DFT results

PET-OMAD-S (machine-learned potential) gives the (101) NbAu₄ surface [I4/mmm, tetragonal] (5.7 Å thin film) a surface energy of 1.44 J/m².
r²SCAN+D3(BJ) predicts that HfPtS₂Se₂ [P3m1, trigonal] has a lattice constant a of 3.654 Å and a lattice constant c of 11.39 Å.
HISS gives Rb₃As₂ [C2/c, monoclinic] a density of states within about 0.4 eV of the Fermi level of 0.789 states/eV per atom.
r2SCAN gives Ta₄PdIr₁₁ [Ama2, orthorhombic] (long dopant–dopant distance) a density of states within about 0.4 eV of the Fermi level of 0.365 states/eV per atom.
r2SCAN gives the (010) Sc₆GeTe₅ surface [C2/m, monoclinic] (12.2 Å thin film) a surface energy of 0.64 J/m².
HISS predicts that a neutral Se-on-Hg antisite (next to 4 Te) in Hg2ZnSeTe2 [P3m1] (24-atom cell) has a calculated widest gap near the Fermi level of 0.514 eV, a calculated gap between filled and empty levels of 0.514 eV, a net spin moment of the cell of 2 μB and a largest spin moment on one atom of 0.672 μB.
HSE06 predicts that a (100)-oriented slab of BaMgAu₂Zn (thickness: approx. 9 Å) has a calculated band gap of 0.00 eV.
PBEsol gives the (110) MnFe₃Ni₂ surface [P4mm, tetragonal] (4.0 Å thin film) a net moment of 2.26 μB per atom.
HISS predicts that Ni₃AlAg₂Cu₉ [Cm, monoclinic] (remark: doubtful: it includes the strain energy of another functional's geometry) has an energy of mixing from NiAgCu3 and NiAlCu3 in the R3m structure of -27.09 meV/atom.
HSE06 predicts that alpha-Ge has a calculated widest gap near the Fermi level of 0.705 eV and a calculated gap between filled and empty levels of 0.705 eV.
LAK gives a neutral Siᵢ center in Ge₃Si₃N₈ [P6̄, hexagonal] (28-atom host supercell, chemical potentials taken from the elemental phases) (remark: doubtful: it includes the strain energy of another functional's geometry) a defect formation energy of 3.98 eV.
PET-OMat-S (machine-learned potential) gives a La_Ca center (next to 1 Ca, 12 Pt and 3 Sr) in SrCa₃Pt₈ [Cm, monoclinic] (site fraction 1/9) a substitution energy of -0.46 eV.